DFT results

## YSc$_{2}$In$_{2}$N$_{5}$ (Cmcm, orthorhombic)
PBEsol results
conduction-band effective mass: 0.25 m_0

## HfSi$_{5}$C$_{6}$ (P3m1, trigonal)
GFN1-xTB (tight binding) results
remark: doubtful
conduction-band effective mass: 8.35 m_0

## CuAu-ordered Ga$_{2}$AsP
r²SCAN+D3(BJ) results
remark: doubtful
conduction-band effective mass: 0.32 m_0

## HfZrO4 (P-4m2)
r2SCAN results
conduction-band effective mass: 0.92 m_0

## In$_{2}$GaAlP$_{4}$ (R3m, rhombohedral), on the lattice of In2GaAlAs4
PBEsol results
conduction-band effective mass: 0.05 m_0

## CsRb$_{3}$Se$_{6}$ (Cm, monoclinic), -4.5% biaxial strain in the (001) plane
revPBE results
conduction-band effective mass: 0.45 m_0

## PtPdSe2S2, sheet, -0.8% biaxial strain in its plane
PBE results
conduction-band effective mass: 0.61 m_0

## lanthanum scandium oxide (P3m1, trigonal)
PW91 results
conduction-band effective mass: 1.06 m_0

## Mg$_{2}$SnSiN$_{4}$ (I-4, tetragonal), +3% biaxial strain in the (100) plane, other dimensions held
LDA results
conduction-band effective mass: 0.24 m_0

## rock-salt lead monosulfide, +2.4% uniaxial strain along [001]
PBE results
conduction-band effective mass: 0.13 m_0
measured: unstrained PbS (Fm-3m): electron mass = 0.1 m_e

## ilmenite-type lithium metatantalate (R-3, rhombohedral)
PBEsol results
remark: doubtful
conduction-band effective mass: 2.69 m_0

## Na$_{5}$AgF$_{6}$ (P2/m, monoclinic), +2.4% uniaxial strain along [100], other dimensions held
LDA results
conduction-band effective mass: 0.68 m_0

## Sc$_{3}$InGa$_{2}$N$_{6}$ (Cm, monoclinic), +1.5% biaxial strain in the (001) plane
PBEsol results
conduction-band effective mass: 0.48 m_0

## Ge$_{3}$Si$_{3}$N$_{8}$ (P-6, hexagonal), +3% biaxial strain in the (0001) plane, other dimensions held
PBE+D3 results
conduction-band effective mass: 0.36 m_0

## Sr$_{3}$Nb$_{2}$O$_{8}$ (R-3m, rhombohedral)
r2SCAN results
conduction-band effective mass: 0.45 m_0

## Ga$_{2}$AlPAs$_{2}$ (P3m1, trigonal)
WC results
conduction-band effective mass: 0.06 m_0